At the HSE level, a defect pair of a B-on-N antisite and C substituting for N in hexagonal BN (at the measured lattice, charge 0, spin 1/2, about C1 symmetry, nucleus: B with 2 N at 1.45 to 1.48 Å and 1 C at 1.61 Å, 3.36 Å from the atom with the most spin) (remark: in a test radical the isotropic part was over 25% off the all-electron value) shows a smallest-magnitude principal value of the ¹¹B hyperfine tensor of 27.3 MHz, a middle ¹¹B hyperfine tensor eigenvalue (ordered by magnitude) of 27.9 MHz, a principal ¹¹B hyperfine coupling constant with the largest absolute value of 38.7 MHz and a core contribution to A_iso(¹¹B) of -2.51 MHz.